Q: What does r2SCAN meta-GGA give for gallium-site lithium in monoclinic gallia (4-fold O-coordinated Ga site, mean distance 1.84 Å, total magnetic moment 3 μB for q = +1 and 2 μB for q = 0, metastable configuration for q = 0) (remark: the spin is unsure; this method missed its lab check)?
A: The ε(0/+) − E_v is 0.25 eV and the E_c − ε(0/+) is 2.77 eV.

Q: What does DD-RSH-CAM give for tungsten in an interstitial position in alpha-calcium fluoride (remark: a lower state may be missing; spin-orbit coupling matters here, and is left out; less sure for a partly filled d or f shell; the host's gap may be too wide; this method missed its lab check)?
A: The ε(3+/4+) − E_v is 6.42 eV, the E_c − ε(3+/4+) is 6.93 eV, the ε(2+/3+) − E_v is 7.78 eV, the E_c − ε(2+/3+) is 5.57 eV, the ε(+/2+) − E_v is 10.37 eV and the E_c − ε(+/2+) is 2.98 eV.

Q: What does dielectric-dependent range-separated hybrid r2SCAN give for F adatom on a freestanding GaS monolayer (remark: the same atoms are lower as another defect; such values missed their lab check)?
A: The ε(0/+) − E_v is 1.79 eV, the E_c − ε(0/+) is 2.50 eV, the ε(+1/0) vs. vacuum is -5.55 eV, the ε(-/0) − E_v is 2.51 eV, the E_c − ε(-/0) is 1.78 eV and the ε(0/-1) vs. vacuum is -4.82 eV.

Task: estimate the dielectric-dependent range-separated hybrid r2SCAN result for in-plane C_Se + V_Se pair in a suspended 2H-WSe2 monolayer (remark: a charge is only barely stable; such values missed their lab check).
Answer: ε(0/+) − E_v 0.09 eV, E_c − ε(0/+) 2.49 eV and ε(+1/0) vs. vacuum -5.68 eV

Q: What does HSE06 hybrid DFT give for silver in an interstitial position in α-silicon nitride (remark: a lower state may be missing; less sure for a partly filled d or f shell; a charge may not be stable; the host's gap may be too narrow; this method missed its lab check)?
A: The ε(0/+) − E_v is 4.89 eV, the E_c − ε(0/+) is 1.25 eV, the ε(-/0) − E_v is 4.94 eV and the E_c − ε(-/0) is 1.19 eV.

Q: What does HSE06 hybrid DFT give for nitrogen substituting for oxygen in amorphous indium gallium oxide with In:Ga = 1:5 (at the position of a host O atom formerly bound to Ga (1.85 Å), Ga (1.90 Å) and Ga (1.91 Å)) (remark: a learned potential made the glass; not checked against measurements, and a related check on crystals missed; one site in one model)?
A: The ε(-/+) − E_v is 1.64 eV.

Q: What does DD-r2SCAN give for hafnium-site iridium in monoclinic hafnium dioxide (#14) (spin magnetic moments of 1 and 0 μB in charge states -4 and -5, respectively, metastable in charge state -4) (remark: it has rearranged away from the named sites; one charge is never the lowest (negative U); an unsure charge correction)?
A: The ε(5-/4-) − E_v is 5.02 eV and the E_c − ε(5-/4-) is 1.56 eV.

Task: estimate the DD-RSH-CAM result for phosphorus in an interstitial position in macedonite (lead titanium oxide) (remark: a lower state may be missing; an unsure finite-size correction; this method missed its lab check).
Answer: ε(3+/5+) − E_v 1.67 eV and E_c − ε(3+/5+) 2.21 eV

Task: estimate the rev-vdW-DF2 result for intralayer Sn interstitial in free-standing monolayer 1T-SnSe2 (remark: a shallow level, mostly set by the cell's size; depends on the cell's size; the same atoms are lower as another defect; such values missed their lab check).
Answer: ε(+/2+) − E_v -0.16 eV, E_c − ε(+/2+) 0.87 eV and ε(+2/+1) vs. vacuum -6.33 eV

Task: estimate the DD-r2SCAN result for Ge on Al's site next to O on N's site in wurtzite AlN (P63mc) (in its lowest form at each charge) (remark: the pair may not be bound; its two charges lie on unlike sites or axes; not checked against measurements).
Answer: ε(0/2+) − E_v 3.63 eV, dε(+2/0)/dP, referenced to the VBM 15 meV/GPa and pressure dependence of the (+2/0) level depth below E_C, d(E_C − E_T)/dP 29 meV/GPa

Q: What does HSE06 hybrid DFT give for a substitutional titanium impurity in diamond (carbon) (remark: less sure for a partly filled d or f shell; a charge may not be stable; the host's gap may be too narrow; this method missed its lab check)?
A: The ε(0/+) − E_v is 0.01 eV and the E_c − ε(0/+) is 5.29 eV.

Task: estimate the dielectric-dependent range-separated hybrid r2SCAN result for an adatom of H on free-standing monolayer 1T-HfSe2 (remark: a shallow level, mostly set by the cell's size; depends on the cell's size; one charge is never the lowest in HSE06 (negative U); such values missed their lab check).
Answer: ε(0/+) − E_v 1.46 eV, E_c − ε(0/+) 0.59 eV and ε(+1/0) vs. vacuum -5.03 eV